fluorinated monoclinic HfO2(-111), with 18.3 F per nm², Cl atom (bonded to Ta; Cl-Ta 2.26 Å; one of 2 alike) of intact adsorbed TaCl5, coverage 0.76 per nm²
functional: HSE06 ΔSCF on r2SCAN+rVV10 geometries
remark: not checked against measurements; the surface is metastable, as it has a lower form; partly dissociated, with a bond stretched by over 18%; a bond of the surface opens
EB(Cl 2p3/2) minus mean EB of the 5 Cl bonded to Ta in gaseous TaCl5: 0.57 eV

OCH3-functionalized α-cristobalite SiO2(101) (4.9 groups/nm²), Cl atom (bonded to C of the surface) of reacted SiCl4 (split into Cl3Si (on O) and CH3Cl (with CH3 from the slab, with no bond to the surface)), adsorption density 0.61 nm⁻²
functional: r2SCAN ΔSCF on r2SCAN+rVV10 geometries
remark: not checked against measurements; other products may be lower
Cl 2p3/2 binding energy minus that of Cl bonded to Si in gaseous SiCl4: -2.16 eV
initial-state component of the Cl 2p3/2 binding energy shift with respect to Cl bound to Si in gaseous SiCl4: -1.63 eV
Cl 2p3/2 core-level shift minus its initial-state part, relative to Cl bonded to Si in gas-phase SiCl4: -0.53 eV

silicon (100) surface in the 2×1 reconstruction with one hydrogen atom bonded to each dimer atom, Cl atom (bonded to Ta; Cl-Ta 2.32 Å; one of 4 alike) of intact adsorbed TaCl5, adsorption density 0.85 nm⁻²
functional: r2SCAN ΔSCF on r2SCAN+rVV10 geometries
remark: not checked against measurements
EB(Cl 2p3/2) minus mean EB of the 5 Cl bonded to Ta in gaseous TaCl5: -2.13 eV
initial-state contribution to the Cl 2p3/2 core-level shift relative to Cl bonded to Ta in gaseous TaCl5, a mean over 5 such atoms: -0.74 eV
final-state (screening) contribution to the Cl 2p3/2 binding-energy shift relative to Cl bonded to Ta in gaseous TaCl5, averaged over 5 such atoms: -1.39 eV

bare β-Ga2O3(010), Cl atom (in Cl3Hf; bonded to Hf, and to Ga of the surface; one of 2 alike) of reacted HfCl4 (split into Cl3Hf (on Ga and O) and Cl (on Ga)), coverage 0.73 per nm²
functional: HSE06 ΔSCF on r2SCAN+rVV10 geometries
remark: not checked against measurements; the surface is metastable, as it has a lower form; other products may be lower
Cl 2p3/2 binding energy minus that of Cl bonded to Hf in gaseous HfCl4: -1.44 eV